DFT results

According to r²SCAN with spin–orbit coupling, conduction electrons in Cs2Se3Zr (#63) has a maximum PF/τ at room temperature of 15 ×10¹⁰ W/(m K² s), a maximum PF/τ at 600 K of 24 ×10¹⁰ W/(m K² s) and a maximum PF/τ at 900 K of 28 ×10¹⁰ W/(m K² s).
According to r²SCAN and r²SCAN+rVV10, AgBiP2Se6 (R-3) has a total (electronic + ionic) dielectric constant of 19.1.